crystal	symmetry	case	functional	density of states within about 0.4 eV of the Fermi level [states/eV per atom]
Sc8As3Se4	C2/m	Sn substituting for As (site 2 of 2), 1 in 6	BLYP	0.530